We ran harmonic transition-state theory on RPBE//rev-vdW-DF2 on the surface step RhCl* + H* → Rh* + HCl* on a Rh(100) surface (remark: freeing the products takes more than this barrier; no saddle, and the path may rise further; a reactant or product has no intact minimum) and found that its log10 of the forward rate constant in s⁻¹ at 200 °C, per site at unit coverages is -0.8, its log10 of the forward rate constant in s⁻¹ at 300 °C, per site at unit coverages is 1.9 and its log10 of the forward rate constant in s⁻¹ at 400 °C, per site at unit coverages is 3.8.
When the reaction Zn(C2H5)2* → Zn(C2H5)* + C2H5* on Ir(111) precovered with 2.5 Me-amd per nm² (1.61 nm² cell, Me-amd: N,N'-dimethylacetamidinate) is calculated with harmonic transition-state theory on RPBE//rev-vdW-DF2 (remark: an adsorbed state may be short-lived; the saddle is mainly another motion than the bond's breaking; may be too fast, as any rise to the separated fragments isn't counted; the reactant is unbound in this method, so this means little), the log₁₀ of the forward rate constant kf (s⁻¹) at 200 °C is 12.4, the log₁₀ of the forward rate constant kf (s⁻¹) at 300 °C is 12.4 and the log₁₀ of the forward rate constant kf (s⁻¹) at 400 °C is 12.4.